Computed values

Calculations on Sn₃Te₄ in No. 166 with PBEsol yield an average volume per atom of 31 Å³/atom.